Simulation summary

Formula & Space group & Case & Theory & Remark & Result \\
\hline
CdTe & - & complex of silver replacing cadmium and sodium replacing cadmium, charge 0, Cs symmetry, local vibrational mode: the 3rd highest of 4 found about its light atoms & RPBE at r²SCAN's lattice & may lie within the host's longitudinal optical band & harmonic wavenumber (64-site cell, one k-point) 169 cm-1 \\
GaN(10-10) clean surface & - & reaction PH3(g) → PH2* + H* (dissociative adsorption; PH2 goes to the Ga atom and H to the N atom) at two bonded surface atoms (bare Ga and bare N), slab model with a 1.32 nm² lateral cell & RPBE//r²SCAN+rVV10 & r2SCAN+rVV10 missed its lab check on barriers & activation barrier (from the adsorbed state) 0.77 eV; transition-state energy (relative to the separated reactants) 0.36 eV; reverse barrier 2.11 eV \\
H-transfer step from adsorbed CHCHCHCHCC to the Rh(100) surface, CHCHCHCHCC* → CCHCHCHCC* + H* & - & - & harmonic transition-state theory on rev-vdW-DF2 & this method missed its lab check on barriers & log10 of the forward rate constant in s⁻¹ (200 °C) 8.2; log10 of the forward rate constant in s⁻¹ (300 °C) 9.2; log10 of the forward rate constant in s⁻¹ (400 °C) 9.8; log10 of the backward rate constant in s⁻¹ (300 °C, per site at unit coverages) 6.1 \\
bixbyite In2O3 & - & complex of aluminum replacing indium and molybdenum replacing indium, charge +2, spin 1/2, on the In site with 6 O at a mean 2.18 Å and the In site with 6 O at a mean 2.19 Å, about C1 symmetry, nucleus: O with 1 Mo at 1.94 Å and 3 In at 2.28 to 2.38 Å, 1.94 Å from the atom with the most spin & HSE06 hybrid DFT & - & principal ¹⁷O hyperfine value (smallest in size) 4.88 MHz; principal ¹⁷O hyperfine value (middle in size) 6.78 MHz; principal ¹⁷O hyperfine value (largest in size) -17.0 MHz; core-polarization part of the isotropic ¹⁷O hyperfine coupling 3.77 MHz \\
Ga2O3 with an amorphous structure & - & O atom (bonded to 3 Ga; 3.99 Å from the defect) at an O vacancy (charge +2; the missing O was bonded to 3 Ga; nearest metals Ga at 1.9 Å, Ga at 2.1 Å, Ga at 2.4 Å, Ga at 3.5 Å and Ga at 3.5 Å) & r2SCAN meta-GGA & not checked against measurements; a learned potential made the glass; without the cell's charged background, about 0.2 eV higher per unit of positive charge; with the core hole its sign may differ & initial-state O 1s binding-energy shift (relative to its element's mean in the defect-free film) -0.29 eV; initial-state O 1s binding-energy shift (relative to the same atom without the defect) 0.05 eV \\
alpha-Al2O3 & #167 & chromium replacing aluminum, charge +1, spin 1, about C1 symmetry, nucleus: Al with 6 O at 1.83 to 2.02 Å, 2.83 Å from the atom with the most spin & DD-PBE0 on HSE06 geometries & - & net spin on the atom (in its Voronoi cell) 0.001 electrons \\
amorphous In-Ga-Zn oxide (In:Ga:Zn = 1:4:1) & - & O atom (bonded to 1 In, 1 Ga and 1 Zn; 2.78 Å from the defect) at interstitial H (charge -1; as H on metal; nearest metals Ga at 1.6 Å, Zn at 2.4 Å, Ga at 2.8 Å, Zn at 2.9 Å and Ga at 3.0 Å) & r2SCAN meta-GGA & such values missed their lab check; a learned potential made the glass; usually not the lowest form at this charge & quadrupole coupling C_Q of ¹⁷O 5.23 MHz; field-gradient asymmetry η 0.08 \\
a free-standing (100) film of 6 cation layers cut from antipolar orthorhombic (Pbca) HfO2 & - & indexed on a 10.0 × 5.2 × 5.0 Å cell, with 2 NH3 taken up on each face per 26 Å² cell & one-shot HSE06 on r²SCAN+rVV10 orbitals and geometries & not checked against measurements; the bare film is only metastable; sensitive to the arrangement of H & change in ionisation energy from the bare film (from the bulk band edge, mean of both faces) -3.35 eV \\
WC & #187 & bromine in an interstitial position, energetically most favorable site, gaseous Br2 as the Br reservoir & RPBE on rescaled r²SCAN geometries & not checked against measurements; the small cell strains the interstitial, raising its energy & solution energy (without zero-point energy) 10.89 eV; solution energy (with zero-point energy from r2SCAN) 10.94 eV \\
interstitial H near the interface of SiO2 on relaxed Si0.5Ge0.5(001) & - & 0.3 Å into Si0.5Ge0.5 from interface 1, Si coordination 2 (charge +1) and 1 (charge -1) & HSE06 hybrid DFT & one site in one model; a metastable level; this method missed its lab check; includes rebonding & mass-weighted displacement ΔQ between the charge states (0/-1) 8.1 amu^½ Å \\
MgO & - & rhenium replacing magnesium, charge +1, spin 1, about D4h symmetry, nucleus: Re with 6 O at 2.06 to 2.13 Å, part of the defect and with the most spin & r²SCAN on HSE06 geometries & transition-metal guests' couplings missed their lab check; the orbital term is left out, and may be large & axial ¹⁸⁷Re hyperfine coupling b (A∥ = a + 2b) 107 MHz \\
InAlP2 (P-4m2) with Si on 3.12% of the P sites (6.8×10²⁰ cm⁻³) & - & ordered alloy, periodic array of neutral dopants, at the undoped r2SCAN lattice, no spin-orbit coupling & HSE06 on r²SCAN geometries & not checked against measurements; the valence band edge is ill-defined & shift on doping of the lowest level into which the valence band edge splits (minority spin) -0.221 eV; spectral weight of the lowest level into which the valence band edge splits (minority spin) 28 %; shift on doping of the second-lowest level into which the valence band edge splits (minority spin) 0.096 eV; spectral weight of the second-lowest level into which the valence band edge splits (minority spin) 47 %; shift on doping of the third-lowest level into which the valence band edge splits (minority spin) 0.732 eV; spectral weight of the third-lowest level into which the valence band edge splits (minority spin) 21 % \\
ZnO & - & complex of silver replacing zinc and a zinc-site vacancy, total magnetic moment 1 μB for q = 0 and 0 μB for q = -1 & r2SCAN meta-GGA & depends on the cell's size; such values missed their lab check & relaxation energy (charge 0, from the geometry of charge -1) 0.23 eV; Huang Rhys factor (charge 0, from the geometry of charge -1) 4.2; effective phonon energy (charge 0, along the 0/-1 configuration coordinate) 14 meV; relaxation energy (charge -1, from the geometry of charge 0) 0.24 eV; Huang Rhys factor (charge -1, from the geometry of charge 0) 4.7; effective phonon energy (charge -1, along the 0/-1 configuration coordinate) 19 meV \\
gas-phase ion-pair formation e⁻ + MnCp(CO)(OH2) → MnCp(OH2)⁻ (as loosely held pieces) + CO⁺ + e⁻ & - & - & PBE0-D3(BJ)//ωB97X-D3(BJ) & not checked against measurements; a ground state's spin is unsure & thermochemical threshold energy at 0 K 14.11 eV \\
P42/nmc tetragonal Hf0.5Zr0.5O2, Tb on 18.8% of cation sites, compensating O vacancies on 4.69% of O sites & - & zero pressure, one Hf13Zr13Tb6O61 SQS & HSE06 on r²SCAN+rVV10 geometries & not checked against measurements; the tetragonal cell is distorted, and is tetragonal only on average; nearer to cubic than to tetragonal; 4f levels left out & computed band gap (counting any defect levels) 5.56 eV \\
hexagonal BN & - & complex of boron on the nitrogen site and boron on the nitrogen site, at the measured lattice, charge -1, spin 1/2, about Cs symmetry, nucleus: B with 2 N at 1.47 to 1.51 Å and 1 B at 1.69 Å, 1.69 Å from the atom with the most spin, mean of 2 alike & r²SCAN on HSE06 geometries & in a test radical the isotropic part was over 25% off the all-electron value & isotropic ¹¹B hyperfine coupling a 31.9 MHz; axial ¹¹B hyperfine coupling b (A∥ = a + 2b) 8.80 MHz \\
4H-SiC & - & beryllium replacing silicon, 4H polytype, charge 0, spin 1, on the hexagonal site of Si, about Cs symmetry, nucleus: C with 4 Si at 1.88 to 1.90 Å, 3.01 Å from the atom with the most spin, mean of 2 alike & r²SCAN on HSE06 geometries & - & net spin on the atom (in its Voronoi cell) 0.051 electrons \\
vacant O site near the boundary between non-crystalline HfO2 and non-crystalline Al2O3 & - & 4.1 Å into the amorphous HfO2 from interface 1, site bonded to 3 Hf, EF at the VBM of amorphous HfO2, vs. O2 molecules & HSE06 hybrid DFT & one site in one model; not converged with the cell's size; a lower structure may be missing; not checked against measurements & formation energy (charge +2) -0.03 eV \\
Hf & #194 & iron in an interstitial position & PBEsol on r²SCAN geometries & not checked against measurements & solution energy (against bulk Fe) 1.43 eV \\
amorphous Al2O3 sandwiched between TaN(001) electrodes with 4.8 additional O atoms/nm² & - & Ta atom (bonded to 1 C at 1.82 Å and 5 N at 2.14 to 2.67 Å; bonded to the added C; 0.3 Å outside the electrode's outer plane) at C on O's site (2.1 Å into the amorphous Al2O3 from the electrode's outer plane) in a stack & PBEsol ΔSCF on r²SCAN geometries & atoms' shifts narrowly missed their lab check; one small model of the interface; the stack has a lower, rebuilt form & difference of the Ta 4f binding energy from that of gaseous TaF5 (the solid's counted from the Fermi level, and the gas's from the vacuum level) -12.08 eV; core-level Ta 4f binding-energy shift (relative to the mean line inside the electrode without the defect) -0.80 eV; initial-state part of the Ta 4f shift (relative to the mean line inside the electrode without the defect) -1.26 eV; final-state (screening) part of the Ta 4f shift (relative to the mean line inside the electrode without the defect) 0.46 eV \\
Ge(100)-(2×1), with one H on each dimer atom & - & Hf atom (bonded to 4 Cl and H) of intact adsorbed HfCl4, coverage 0.78 per nm² & PBEsol ΔSCF on r²SCAN+rVV10 geometries & its lab check passed, but had no case like this; its calibration, in a metal, may not carry over; less sure, as electrons probably drifted into a level that the hole pulls down; less sure for a transition metal in a compound & core-level Hf 4f7/2 binding energy (from the vacuum level of the adsorbate-free surface, calibrated to one measured line) 21.84 eV \\
SiH2I2* → SiH2I* + I*, Ni/Si-terminated NiSi(111), 1.9 acac nm⁻² precoverage & - & 1.54 nm² cell, acac: acetylacetonate & harmonic transition-state theory on r²SCAN+rVV10//rev-vdW-DF2 & the same calculation in rev-vdW-DF2 missed its lab check on clean surfaces' barriers; any barrier to entering the layer is left out; no saddle was found on the path & log10 of the reaction probability per collision from the gas (300 °C, if the layer doesn't block it) -0.1 \\
CaF2 & #225 & complex of lanthanum replacing calcium and oxygen replacing fluorine, charge 0, C3v symmetry, local vibrational mode: the only one, mainly a stretch of La-O & PBEsol at r²SCAN's lattice & - & harmonic wavenumber 536 cm-1 \\
splitting of surface-bound AlI3 into surface-bound AlI2 and I on the Al/Ir-terminated (110) face of IrAl already carrying 7.8 adsorbed chlorine atoms per square nanometer & - & slab area 1.02 × 10⁻¹⁴ cm² per cell & harmonic transition-state theory on optB88-vdW//rev-vdW-DF2 & the same calculation in rev-vdW-DF2 missed its lab check on clean surfaces' barriers; the layer rearranges into a higher form than its reference, and a lower one may exist; the barrier may be too high, as the path starts above the reactants' lowest state; the saddle is mainly another motion than the bond's breaking; may be too fast, as any rise to the separated fragments isn't counted & log10 of the forward rate constant in s⁻¹ (200 °C) 5.7; log10 of the forward rate constant in s⁻¹ (300 °C) 6.9; log10 of the forward rate constant in s⁻¹ (400 °C) 7.7 \\